rock-salt strontia (Fm-3m) by rev-vdW-DF2 → elastic Debye temperature 440.9 K; vs lab value: Debye temperature 437.8 K (rock salt, 298 K, from elastic constants, Hill average of single-crystal elastic constants, ultrasonic pulse)
BaRhSi (P2_13), -3% (110) biaxial strain by DFT (PBEsol) → density of states within about 0.4 eV of the Fermi level 0.668 states/eV per atom, energy relative to the unstrained cell 9.550 meV/atom, mean in-plane stress, positive in tension -1.890 GPa
Ta8Ni3Pt (P422) by r2SCAN meta-GGA → density of states within about 0.4 eV of the Fermi level 0.801 states/eV per atom
BeHg4Te5 (I-4), +1.6% (001) biaxial strain by optPBE-vdW → calculated band gap 0.00 eV